Simulation summary

* calcium palladium antimonide (CaPd2Sb) in R-3m, rhombohedral, on the lattice of SrPd2Sb: r²SCAN basal-plane ρλ 11.85 10⁻¹⁶ Ω m², ρλ product along [001] 76.38 10⁻¹⁶ Ω m²
* La-Zn-Al compound La2Zn3Al in Cm, monoclinic: PBEsol bulk modulus K 55 GPa
* MoBr6 in R-3: HSE06 theoretical Eg (direct) 0.788 eV
* gold cadmium iodide (Au2CdI4) in P-42m, tetragonal: LDA theoretical Eg (direct) 0.769 eV